| Formula | Functional | Remark | Exchange frequency per pathway with a surface atom at 25 °C [s⁻¹] | Exchange frequency per pathway with a surface atom at 100 °C [s⁻¹] | Exchange frequency per pathway with a surface atom at 250 °C [s⁻¹] | Exchange frequency per pathway with a surface atom at 400 °C [s⁻¹] |
|---|---|---|---|---|---|---|
| Ag self-adatom on Ag(100) | transition-state theory on PBEsol with r2SCAN+rVV10's prefactor | the same calculation in r2SCAN+rVV10 missed its lab check on barriers; the prefactor is assumed, and may be tenfold off | 0.47 | 170 | 140000 | 5.8e+06 |